Simulation summary

the reaction Al(Me-amd)(C2H5)* → Al(Me-amd)* + C2H5* on Al/Sc-terminated Al3Sc(111), Me-amd: N,N'-dimethylacetamidinate by rev-vdW-DF2 (remark: this method puts whole depositions too far uphill) -> reaction energy (each species adsorbed separately) 0.34 eV
the reaction CH2CCHCCH* → CH2CCHC* + CH* on Ni/Si-terminated NiSi(111) by r2SCAN+rVV10//rev-vdW-DF2 (remark: not checked against measurements) -> reaction energy (each species adsorbed separately) 0.38 eV
CH$_2$CH* + O* → CH$_2$C* + OH* on Ru(10$\bar{1}$1) by RPBE//rev-vdW-DF2 (remark: not checked against measurements) -> reaction energy (each species adsorbed separately) 0.06 eV
CH$_3$CCH$_2$* + O* → CH$_3$CCH* + OH* on W(110) by optB88-vdW//rev-vdW-DF2 (remark: not checked against measurements) -> reaction energy (each species adsorbed separately) -0.07 eV
*CH$_3$C(O)O → *CH$_2$C(O)O + *H over Rh(111) by rev-vdW-DF2 (remark: not checked against measurements) -> reaction energy (each species adsorbed separately) 0.37 eV
the reaction CH3CH(O)CHN(CH2)CH2* → CH3CHCHN(CH2)CH2* + O* on Si-terminated NiSi2(111) by rev-vdW-DF2 (remark: not checked against measurements) -> reaction energy (each species adsorbed separately) 0.14 eV
Co(PF$_2$)(PF$_3$)* fragmentation step giving Co(PF$_2$)* + PF$_3$* on a CoAl(110) slab with an Al/Co mixed termination by optB88-vdW//rev-vdW-DF2 (remark: this method puts whole depositions too far uphill) -> reaction energy (each species adsorbed separately) -0.04 eV
Hf$_2$Si$_2$O$_5$N$_2$ (amorphous), reaction Si-O + HF → Si-F + H-O of one molecule with one Si-O bond, one typical bond, r = 1.68 Å, attacked Si with CN_O = 2 and CN_N = 2, leaving O with CN_Si = 1 and CN_Hf = 2, leaving-atom angles to the bond 92°/127° by r2SCAN on r2SCAN+rVV10 geometries (remark: the same calculation in r2SCAN+rVV10 missed its lab check on reaction energies; a learned potential made the glass; other bonds change too; the search is unsure in glasses with a metal; the attacked bond doesn't fully break) -> reaction energy (from the free gas and the empty glass, negative if favourable) -0.10 eV
the reaction Mo(CO)(NO)* → Mo(NO)* + CO* on Mo(321) by r2SCAN+rVV10//rev-vdW-DF2 (remark: this method puts whole depositions too far uphill; a ligand is bound by another atom than usual) -> reaction energy (each species adsorbed separately) 0.46 eV
amorphous HfO$_2$ with 6.7 OH per 100 Å² of surface, reaction HexSH → C6H13S* + H* (by S-H scission; HexSH = hexanethiol), supercell area of 1.19 nm² by HSE06-D3(BJ)//r2SCAN+rVV10 (remark: not checked against measurements; one patch of a glass that a learned potential made; other bonds change too) -> reaction energy (from the separated reactants to the adsorbed products) -1.18 eV
amorphous SiO$_2$ with 4.1 OH per 100 Å² of surface, reaction [C2F3O2]* + Mo(CO)6 → [C2F3O2]Mo(CO)5* + CO at a full inhibitor layer of CF3COOH (bound by CF3COOH + OH* → C2O2F3* + H2O; 3.4 per nm²), supercell area of 1.45 nm² by HSE06-D3(BJ)//r2SCAN+rVV10 (remark: not checked against measurements; one patch of a glass that a learned potential made; the slab has a lower form) -> reaction energy (from the separated reactants to the adsorbed products) 0.58 eV, reaction energy (from the separated reactants to the separated products) 0.68 eV
dissociation of adsorbed Mo(NH)F into adsorbed MoNF and H on Mo/N-terminated β-Mo$_2$N(001) by optB88-vdW//rev-vdW-DF2 (remark: this method puts whole depositions too far uphill) -> reaction energy (each species adsorbed separately) 0.19 eV
reaction cyclo[CH(SiCl2)CHCHCHCH]* → (Cp)* + SiCl2* on Sc/Si-terminated ScSi(010) (axes c < a < b) by r2SCAN+rVV10//rev-vdW-DF2 (remark: not checked against measurements; the program warned about an electronic state) -> reaction energy (each species adsorbed separately) -1.15 eV
Ni(100) at zero adsorbate coverage, etch step HCl(g) → Cl (on 4 Ni) + H (on 2 Ni) (HCl breaking its H-Cl bond), cell area 0.96 nm² by r2SCAN+rVV10 (remark: not checked against measurements) -> reaction energy (from the separated reactants to the product) -2.57 eV
amorphous Al$_2$O$_3$ with an areal fluorine density of 7.2 atoms/nm², etch step *AlF + HF(g) → *AlF-F + H (on 1 O) (HF splitting its H-F bond), at a site with one Al that starts bonded to F at 1.78, O at 1.80, O at 1.88, O at 1.88 and O at 1.88 Å, 1.11 nm² cell by HSE06-D3(BJ)//r2SCAN+rVV10 (remark: not checked against measurements; a surface atom is also pulled from its site; one patch of a glass that a learned potential made; one site of one small amorphous model; the surface is metastable, as it has a lower form) -> reaction energy (from the separated reactants to the product) -1.28 eV
bare Cu(111), reaction MeSO3H → CH3O3S* + H* (by C-H scission; MeSO3H = methanesulfonic acid), 0.88 nm² cell by r2SCAN+rVV10 (remark: not checked against measurements) -> reaction energy (from the separated reactants to the adsorbed products, with the surface annealed) -0.46 eV
the reaction Ir(PF3)* → Ir* + PF3* on Al/Ir-terminated IrAl(110) by r2SCAN+rVV10//rev-vdW-DF2 (remark: this method puts whole depositions too far uphill) -> reaction energy (each species adsorbed separately) -0.02 eV
H-terminated GaN(000$\bar{1}$), reaction H* + H* → H2(g) (recombinative desorption) at two neighbouring top atoms (N-H and N-H), 75% H coverage of the top-layer atoms, lateral cell area 1.05 nm² by r2SCAN+rVV10 (remark: not checked against measurements; its electronic state is in doubt) -> reaction energy (to the adsorbed products, before desorption) 4.73 eV, desorption energy of the gaseous product 0.06 eV
amorphous Si$_3$N$_4$, surface groups: 4.3 NH$_2$/nm² + 4.3 NH/nm², reaction PH2(tBu) → C4H10P* + H* (by P-H scission, with the H going to the surface's N, opening one of the surface's Si-N bonds; PH2(tBu) = (tert-butyl)phosphine), supercell area of 1.16 nm² by ωB97M-V//r2SCAN+rVV10 (remark: not checked against measurements; its edge-sharing tetrahedra may be unusually reactive; one patch of a glass that a learned potential made; the slab has a lower form) -> reaction energy (from the separated reactants to the adsorbed products) 0.30 eV
the reaction Ti(NH3)F* → Ti(NH3)* + F* on N/Ti-terminated TiN(100) by optB88-vdW//rev-vdW-DF2 (remark: this method puts whole depositions too far uphill) -> reaction energy (each species adsorbed separately) 1.15 eV
cleavage of Pt(CH$_3$)(CO)$_2$* into Pt(CH$_3$)(CO)* and CO* on PtSi(011) terminated by Si (axis convention b < a < c) by RPBE//rev-vdW-DF2 (remark: this method puts whole depositions too far uphill; a pose with a barely broken bond is lower) -> reaction energy (each species adsorbed separately) -0.17 eV
elementary step SiHCl$_3$* + * → SiCl$_3$* + H* on Mo$_3$Si(110) with Si termination by rev-vdW-DF2 (remark: not checked against measurements) -> reaction energy (each species adsorbed separately) -0.91 eV
the reaction IrF* + H* → Ir* + HF* on Si-terminated IrSi(011) (axes b < a < c) by RPBE//rev-vdW-DF2 (remark: this method puts whole depositions too far uphill) -> reaction energy (each species adsorbed separately) 0.54 eV
amorphous Ta$_2$O$_5$ with 4.7 OH per 100 Å² of surface, reaction [C6H6N]* + HfCl4 → Cl* + [C6H6N]HfCl3 at a full inhibitor layer of aniline (bound by aniline + OH* → C6H6N* + H2O; 3.9 per nm²), less one molecule per cell,, supercell area of 1.27 nm² by rev-vdW-DF2//r2SCAN+rVV10 (remark: not checked against measurements; in the adsorbed product the ligand only bridges to the surface; one patch of a glass that a learned potential made; the slab has a lower form) -> reaction energy (from the separated reactants to the adsorbed products) -0.66 eV